{"compound": "V5Mg12CaO18", "space_group": "No. 8", "method": "r²SCAN+U", "magnetic moment [μB/atom]": 0.0}
{"compound": "VTiNd2O6(10-1) surface", "space_group": "No. 15", "method": "r²SCAN", "remark": "4f levels left out", "ionization potential [eV]": 3.3}
{"compound": "Cs5Li3Al6TiF30", "space_group": "Cm", "system": "start: HSE06", "method": "G₀W₀@HSE06", "least direct gap by G0W0 from HSE06 [eV]": 10.34, "excess of the least direct gap over the band gap by G0W0 from HSE06 [eV]": 0.02}
{"compound": "Sr3SnOSe4", "space_group": "Pna21", "method": "r²SCAN", "formation energy [eV/atom]": -1.9}
{"compound": "KBiSe2", "space_group": "P63/mmc", "method": "r²SCAN+rVV10", "magnetic moment [μB/atom]": 0.0}
{"compound": "ScCu3O3", "space_group": "No. 17", "method": "r²SCAN", "formation energy [eV/atom]": -1.6}
{"compound": "Fe3Si4O12", "space_group": "No. 2", "method": "r²SCAN+U", "bulk modulus [GPa]": 64}
{"compound": "Sc2IrPt4AlB2", "space_group": "P4/mbm", "method": "r²SCAN", "calculated band gap [eV]": 0.0}
{"compound": "Mn2BeLi5N3S(100) surface", "space_group": "No. 7", "method": "r²SCAN", "remark": "may be polar", "surface energy [J/m2]": 0.9}
{"compound": "Fe4N", "space_group": "No. 194", "method": "r²SCAN", "formation energy [eV/atom]": 0.0, "measured": "Fe4N (Pm-3m): formation enthalpy -2.55 kcal/mol (298 K)"}
{"compound": "CuCsPoTe2Se", "space_group": "No. 19", "method": "r²SCAN+rVV10", "bulk modulus [GPa]": 20}
{"compound": "Cm6NiSb2(100) surface", "space_group": "No. 71", "method": "r²SCAN", "surface energy [J/m2]": 0.7}
{"compound": "TiNiGe", "space_group": "Pnma", "method": "r²SCAN", "density [g/cm³]": 7.23, "energy above competing phases [meV/atom]": 48, "cohesive energy [eV/atom]": 5.11, "states at Fermi level [per eV per atom]": 0.12, "measured": "density 7.11 g/cm³ (NiTiSi type, 293 K, X-ray density, X-ray diffraction)"}
{"compound": "InFeMg3N4", "space_group": "No. 186", "method": "r²SCAN", "largest atomic moment [μB]": 3.44, "magnetisation [T]": 0.00, "lead of parallel spins over the best other order [meV per magnetic atom]": -356}
{"compound": "GaMgLaTe4", "space_group": "No. 23", "method": "r²SCAN+rVV10", "calculated band gap [eV]": 1.2}
{"compound": "Cr3MgRb4Cl12", "space_group": "No. 204", "method": "r²SCAN+rVV10", "formation energy [eV/atom]": -2.0}
{"compound": "alpha-NbO5P", "method": "DD-RSH-CAM with spin-orbit coupling", "calculated excess of the least direct gap over the band gap by DD-RSH-CAM [eV]": 0.24}
{"compound": "Zn2CoSi", "space_group": "No. 1", "method": "r²SCAN", "calculated band gap [eV]": 0.0}
{"compound": "copper metaborate CuB2O4", "method": "r²SCAN+U+rVV10", "lead of the best altermagnetic order over the best other [meV per magnetic atom]": -0.1}
{"compound": "Rb2MgBr4", "space_group": "I4/mmm", "method": "r²SCAN+rVV10", "shear modulus [GPa]": 9, "Young's modulus [GPa]": 24}
{"compound": "HgBrF2", "space_group": "P21/c", "method": "HSE06", "calculated band gap [eV]": 1.7}
{"compound": "Ba11Fe6O38As8", "space_group": "No. 166", "method": "r²SCAN+U", "density [g/cm³]": 4.79, "energy above competing phases [meV/atom]": 107}
{"compound": "In2SiS5", "space_group": "No. 1", "method": "r²SCAN+rVV10", "density [g/cm³]": 3.68, "energy above competing phases [meV/atom]": 57, "cohesive energy [eV/atom]": 3.89, "states at Fermi level [per eV per atom]": 0.08}
{"compound": "W3IrYO12", "space_group": "No. 148", "method": "r²SCAN", "shear modulus [GPa]": 20, "Young's modulus [GPa]": 52}